First-principles data

r²SCAN+U predicts that FeGeO3 clinopyroxene (C2/c) has a formation enthalpy of -1.77 eV per atom. r2SCAN predicts that Sc<sub>2</sub>PdAl intermetallic (P4/mmm) has a formation enthalpy of -0.70 eV per atom. r2SCAN gives K2BeSe2 (Ibam) a formation enthalpy of -1.24 eV per atom. r2SCAN gives ScTiB4 (P6/mmm) a formation enthalpy of -1.01 eV per atom. HSE06 gives La<sub>4</sub>Si<sub>3</sub> (lanthanum silicide) (I-43d) a formation enthalpy of -0.77 eV per atom. r²SCAN+rVV10 predicts that IrGeAs (Pmn2<sub>1</sub>) has a formation enthalpy of -0.41 eV per atom. r2SCAN predicts that Nd<sub>3</sub>ScO<sub>6</sub> (neodymium scandium oxide) (R-3) has a formation enthalpy of -3.68 eV per atom. r2SCAN predicts that CuNi4Se8 (F-43m) has a formation enthalpy of -0.32 eV per atom. r2SCAN predicts that BaPt<sub>6</sub>P<sub>2</sub> (barium platinum phosphide) (Pa-3) has a formation enthalpy of -0.71 eV per atom. r²SCAN+U predicts that olivine FePO4 (Pnma) has a formation enthalpy of -2.19 eV per atom. In the lab, it shows a formation enthalpy of -299.6 kcal/mol (heterosite). r²SCAN+rVV10 gives Ru<sub>5</sub>Rh<sub>4</sub> intermetallic (I4/mmm) a formation enthalpy of 0.04 eV per atom. r2SCAN gives rock-salt SnAs (Fm-3m) a formation enthalpy of -0.05 eV per atom. r²SCAN+rVV10 predicts that SrIrAs (strontium iridium arsenide) (P2<sub>1</sub>3) has a formation enthalpy of -0.88 eV per atom. r2SCAN predicts that In<sub>11</sub>Se<sub>16</sub> (indium selenide) (P-4m2) has a formation enthalpy of -0.67 eV per atom. r2SCAN predicts that Ti4GaAlN2 (P-6m2) has a formation enthalpy of -1.31 eV per atom. r²SCAN+rVV10 predicts that Mg<sub>2</sub>Ni<sub>2</sub>Sn intermetallic (Immm) has a formation enthalpy of -0.18 eV per atom.